Compound & Space group & System & Functional & Remark & Result \\
\hline
Mn₂IrN & P-6m2 & (11-20) slab, 9.2 Å film & r2SCAN meta-GGA & doubtful: the cells may be in different spin or electronic states, so their differences needn't come from the stated change & mean NN distance 2.106 Å; slab thickness between the outermost nuclei 8.178 Å; shortest interatomic distance d_min 1.934 Å \\
YPt2Ga & - & (10-10) film, about 11 Å thick (on the ordered crystal's own axes), with Ni for the outermost Pt & DFT (PBEsol) & - & mean NN distance 2.584 Å; distance between the outermost atomic planes 9.556 Å; substituent–host NN distance in the slab 2.429 Å \\
Hf₂CoNi₆ & C2/m & (001) slab, 5.9 Å film & r2SCAN meta-GGA & - & mean NN distance 2.454 Å; slab thickness between the outermost nuclei 4.053 Å; shortest interatomic distance d_min 2.322 Å \\
TaRh₂ & Pnma & (001) slab, 16.5 Å film & r2SCAN meta-GGA & - & mean NN distance 2.559 Å; slab thickness between the outermost nuclei 14.63 Å; shortest interatomic distance d_min 2.425 Å \\
AgAlSe₂ & R-3m & (10-10) slab, 4.3 Å film & r2SCAN meta-GGA & - & mean NN distance 2.500 Å; slab thickness between the outermost nuclei 3.657 Å; shortest interatomic distance d_min 2.439 Å \\
Mg₄IrPtSi₂ & P-6m2 & (11-20) slab, 4.2 Å film & r2SCAN meta-GGA & - & mean NN distance 2.545 Å; slab thickness between the outermost nuclei 2.477 Å; shortest interatomic distance d_min 2.249 Å \\
CaNi2Ga2 & P4/nmm & (100) surface, 6.2 Å film & r2SCAN meta-GGA & - & mean NN distance 2.458 Å; slab thickness between the outermost nuclei 4.335 Å; shortest interatomic distance d_min 2.269 Å \\
Pb4S2SeTe & R-3m & (10-10) surface, 3.7 Å film & HSE06 hybrid DFT & - & mean NN distance 2.732 Å; slab thickness between the outermost nuclei 3.712 Å; shortest interatomic distance d_min 2.539 Å \\
HfTe & P-6m2 & (11-20) surface, 11.1 Å film & r2SCAN meta-GGA & - & mean NN distance 2.863 Å; slab thickness between the outermost nuclei 10.10 Å; shortest interatomic distance d_min 2.824 Å \\
Cu₂Sb₃ & R-3c & (10-11) slab, 8.4 Å film & DFT (PBEsol) & - & mean NN distance 2.533 Å; slab thickness between the outermost nuclei 6.688 Å; shortest interatomic distance d_min 2.472 Å \\
Cs2PdTe2 & Immm & (010) surface, 8.2 Å film & HSE06 hybrid DFT & - & mean NN distance 3.027 Å; slab thickness between the outermost nuclei 6.948 Å; shortest interatomic distance d_min 2.664 Å \\
Sr₂BiF₂ & I4/mmm & (101) slab, 7.8 Å film & r2SCAN meta-GGA & - & mean NN distance 2.588 Å; slab thickness between the outermost nuclei 6.203 Å; shortest interatomic distance d_min 2.352 Å \\
Ta8Sn & I4/mmm & (110) surface, 6.9 Å film & r2SCAN meta-GGA & - & mean NN distance 2.820 Å; slab thickness between the outermost nuclei 4.748 Å; shortest interatomic distance d_min 2.796 Å \\
TiV4Pt5 & P4/mmm & (110) surface, 3.8 Å film & r2SCAN meta-GGA & - & mean NN distance 2.517 Å; slab thickness between the outermost nuclei 2.396 Å; shortest interatomic distance d_min 2.411 Å \\
Ti₂Cu₃Al & P6₃/mmc & (10-10) slab, 12.8 Å film & r2SCAN meta-GGA & - & mean NN distance 2.526 Å; slab thickness between the outermost nuclei 11.44 Å; shortest interatomic distance d_min 2.348 Å \\
Ni5Cu & P-6m2 & (11-20) surface, 6.1 Å film & DFT (PBEsol) & - & mean NN distance 2.366 Å; slab thickness between the outermost nuclei 4.900 Å; shortest interatomic distance d_min 2.336 Å \\
Tl₂MnCl₂Br₄ & I4/mmm & (101) slab, 11.4 Å film & HSE06 hybrid DFT & - & mean NN distance 2.586 Å; slab thickness between the outermost nuclei 8.893 Å; shortest interatomic distance d_min 2.255 Å \\
Fe4Co3 & - & (001) film, about 10 Å thick ({100} on the underlying cubic axes), with Cr for the outermost Fe & DFT (PBEsol) & - & mean NN distance 2.434 Å; distance between the outermost atomic planes 8.528 Å; substituent–host NN distance in the slab 2.453 Å \\
SrAuAs & P6₃/mmc & (11-20) slab, 8.9 Å film & r2SCAN meta-GGA & - & mean NN distance 2.710 Å; slab thickness between the outermost nuclei 7.036 Å; shortest interatomic distance d_min 2.473 Å \\
BaCrO₄ & Cmcm & (100) slab, 7.7 Å film & HSE06 hybrid DFT & - & mean NN distance 1.802 Å; slab thickness between the outermost nuclei 6.467 Å; shortest interatomic distance d_min 1.603 Å \\
LaRhNP & P4/nmm & (100) slab, 5.8 Å film & r2SCAN meta-GGA & - & mean NN distance 2.014 Å; slab thickness between the outermost nuclei 4.116 Å; shortest interatomic distance d_min 1.675 Å \\
Hf₄Mn & I4/m & (110) slab, 10.9 Å film & r2SCAN meta-GGA & - & mean NN distance 2.675 Å; slab thickness between the outermost nuclei 9.051 Å; shortest interatomic distance d_min 2.541 Å \\
InSnBi & - & (100)-oriented film, about 9 Å thick, with Tl for the outermost In & DFT (PBEsol) & - & mean NN distance 3.237 Å; distance between the outermost atomic planes 8.252 Å; substituent–host NN distance in the slab 3.345 Å \\
MgSn5Te6 & C2/m & (010) surface, 6.6 Å film & r2SCAN meta-GGA & - & mean NN distance 3.045 Å; slab thickness between the outermost nuclei 4.280 Å; shortest interatomic distance d_min 2.979 Å \\
Cd₆SSe₄Te & C2 & (100) slab, 12.9 Å film & HSE06 hybrid DFT & - & mean NN distance 2.602 Å; slab thickness between the outermost nuclei 11.26 Å; shortest interatomic distance d_min 2.495 Å \\
CoPtCu₂ & I4/mmm & (100) slab, 7.3 Å film & r2SCAN meta-GGA & - & mean NN distance 2.546 Å; slab thickness between the outermost nuclei 5.429 Å; shortest interatomic distance d_min 2.532 Å \\
MnIr2Ni6 & P-1 & (001) surface, 5.4 Å film & r2SCAN meta-GGA & not the ground state & mean NN distance 2.417 Å; slab thickness between the outermost nuclei 4.530 Å; shortest interatomic distance d_min 2.367 Å \\
orthorhombic YbCoO₃ & - & (100) slab, 10.8 Å film & r2SCAN meta-GGA & - & mean NN distance 1.935 Å; slab thickness between the outermost nuclei 9.922 Å; shortest interatomic distance d_min 1.827 Å \\
In₂SnO₅ & Cmcm & (001) slab, 15.7 Å film & HSE06 hybrid DFT & - & mean NN distance 2.049 Å; slab thickness between the outermost nuclei 13.77 Å; shortest interatomic distance d_min 1.951 Å \\
Y₃PtAl₃Si₂ & P-62m & (10-10) slab, 11.8 Å film & DFT (PBEsol) & - & mean NN distance 2.708 Å; slab thickness between the outermost nuclei 10.80 Å; shortest interatomic distance d_min 2.592 Å \\
YSc2N & R-3m & (11-20) surface, 6.5 Å film & r2SCAN meta-GGA & - & mean NN distance 2.400 Å; slab thickness between the outermost nuclei 5.278 Å; shortest interatomic distance d_min 2.021 Å \\
ordered Sb₂S₀.₅Te₂.₅ & C2/m & 2D sheet, 2 layers & HSE06+D3 & - & mean NN distance 2.950 Å; distance between the outermost atomic planes 17.58 Å; average layer-to-layer distance 10.25 Å \\